First-principles data

Compound	Space group	Theory	Heat of formation [eV per atom]	measured
CuAu-type CuInTe2	-	HSE06	-0.4	CuInTe2 (I-42d): formation enthalpy = -107.1 kJ/mol
La5Sn4	Pnma	r2SCAN	-0.9	-
CuGaSnSe4	I-4	r2SCAN	-0.5	-
SrTeS3	#33	r2SCAN+rVV10	-1.0	-
Hg7Cd16OsSe16S8	#1	r2SCAN	-0.5	-
Zr2NbC3	#62	r2SCAN	-0.9	-
B20 ReSi	-	r2SCAN	-0.3	formation enthalpy = -52.7 kJ/mol (cubic, 298 K, uncertainty 20.9 kJ/mol)
SrCa2F6	#139	r2SCAN+rVV10	-4.3	-
stannite Cu2ZnGeSe4	#121	r2SCAN+rVV10	-0.4	-
HfF4	C2/c	r2SCAN	-4.1	formation enthalpy = -1930 kJ/mol (ZrF4 type)
Mn5Sn7	#107	r2SCAN	0.0	-
NdAsTe	Pnma	r2SCAN+rVV10	-1.4	-
tetragonal CsPb2Cl5	I4/mcm	r2SCAN+rVV10	-1.7	-
FeAl6	#63	r2SCAN	-0.1	-
PdAuSn2	#164	r2SCAN	-0.3	-
Cu2HgSiTe2Se2	#5	r2SCAN+rVV10	-0.2	-
Pb4Hf3TeO13	#160	HSE06	-2.2	-
Ca7SnSi8Te8O48	#149	r2SCANh	-2.2	-
perovskite CaHfS3	-	r2SCAN	-2.0	-
Pt17MoO36	P-3m1	optB86b-vdW	-0.6	-
Sr2GaGeP	#36	HSE06	-0.7	-
CeBi3S6	P21/m	r2SCAN+rVV10	-0.9	-
CuPdO2	#131	r2SCAN	-0.7	-
Zr2GeAsTe2	#115	PBEsol	-0.9	-